Computed values

Calculations on intermetallic Ta9Cu (Cmmm) with BLYP yield a density of states N(E) averaged over approximately EF ± 0.2 eV of 1.220 states/eV per atom.

With TM, we obtain for Ti (R-3m) (+0.8% uniaxial strain along [1-100]) a density of states N(E) averaged over approximately EF ± 0.2 eV of 1.195 states/eV per atom and a mean Fermi speed of 2.766 10⁵ m/s.